Calculations on a (111) film of Ir3 Sc1 (thickness t ≈ 9 Å) with DFT-PBEsol yield an a of 5.509 Å, a mean nearest-neighbor separation of 2.710 Å and a vertical height h between the lowest and highest atoms of 6.890 Å. Calculations on a neutral Cd_Zn center (site 2 of 2) in ordered Zn0.75Cd0.25As2 in C222, No. 21 (supercell size: 24 atoms, reference: pure elements) with PET-OMat-S (machine-learned potential) yield a defect formation energy of 0.12 eV. With vdW-DF-cx, we obtain for the (010) surface of monoclinic ZrO2 in P21/c (7.8 Å film) (remark: doubtful: it includes the strain energy of another functional's geometry) a surface energy γ of 2.70 J m-2. When ZrO2 (monoclinic, P21/c) is measured, the mean surface energy is 1.9 J/m² (surface enthalpy, derived from experimental data). With DFT-PBE, we obtain for a N_Se center in As1 Ni1 Se1 in P213, No. 198 (substituted fraction x = 1/8) an a of 5.812 Å, an average distance from the dopant site to its 4 nearest neighbors of 2.186 Å and a ΔV_atom/V_atom of -3.397 %.